When the complex formed by F substituting for O and N substituting for O in alpha-aluminum oxide (R-3c, no. 167) (q = -1, S = 1/2, approximately C1 symmetry) is calculated with DFT-HSE06 (remark: this charge is never the stable one), the spin population summed over all Al atoms is 0.51 electrons, the spin population summed over all F atoms is 0.15 electrons, the spin population summed over all N atoms is 0.02 electrons and the spin population summed over all O atoms is 0.33 electrons.
When gaseous Si(OMe)3(acac) (name: (acetylacetonato)trimethoxysilane) is calculated with binary-encounter-Bethe (BEB) theory on G0W0 levels//ωB97X-D3(BJ) (remark: not checked against measurements), the energy of the electron-impact ionisation cross-section maximum is 80 eV.
We ran DFT-HSE06 on Na on a lattice site in diamond (carbon) (spin-polarized, total moment 2 μB at charge state +1 and 3 μB at charge state 0, not the lowest-energy structure but a metastable one at charge state +1) (remark: may be a broken-symmetry spin state; such values missed their lab check) and found that its E_rel (q = +1, from the q = 0 geometry) is 0.06 eV, its mean number of phonons emitted (Huang–Rhys factor) on relaxing in charge state +1 from the charge 0 geometry is 0.70, its ħω_eff, charge state q = +1, along the +1/0 configuration coordinate is 85 meV, its E_rel (q = 0, from the q = +1 geometry) is 0.06 eV, its mean number of phonons emitted (Huang–Rhys factor) on relaxing in charge state 0 from the charge +1 geometry is 0.69 and its ħω_eff, charge state q = 0, along the +1/0 configuration coordinate is 84 meV.
When a Ga vacancy near the HfO2/GaN(0001) interface (interface 1: Ga-polar GaN(0001) against HfO2, site 0.9 Å into GaN with 3 N and 1 O neighbours) is calculated with HISS (remark: one site in one model; a metastable level in HSE06; the defect moves or rebonds away from this site; includes a wider rearrangement of the stack; not converged with the cell's size; the same calculation in HSE06 missed its lab check), the ε(+3/-2) − E_VBM, GaN is 2.23 eV and the ε(+1/0) − E_VBM, GaN is 3.16 eV.